Calculated properties

MoP (P-6m2), Cu on P's site, rich limits set by the pure elements or spontaneous vacancies, ignoring other compounds; optB86b-vdW on r²SCAN geometries (remark: not checked against measurements); solution energy (Mo-rich, Cu from bulk Cu): 1.16 eV; solution energy (P-rich, Cu from bulk Cu): 2.53 eV